{"compound": "SnGeSi₄", "space_group": "P1̄, triclinic", "method": "hybrid DFT (HSE06)", "remark": "doubtful: it includes the strain energy of another functional's geometry", "ΔE_mix vs. C2/m GeSi₂ and C2/m SnSi₂ [meV atom⁻¹]": 3.899}